Computed values

Zn2H4C(CO3)2 in Cm, element: C
functional: r²SCAN, with a core hole
average C 1s binding energy (core-hole method): 285.95 eV
range of C 1s core-level binding energies across sites: 5.59 eV